We ran ωB97X-D3(BJ) on the gas-phase oxidative-addition pathway from Ru(C6H6) + HI to RuH(C6H6)I and found that its I-H distance (reacting bond in the second reactant) is 1.61 Å, its I-H Mayer bond order (reacting bond in the second reactant) is 0.99 and its Hirshfeld charge on the I in the second reactant is -0.06 e.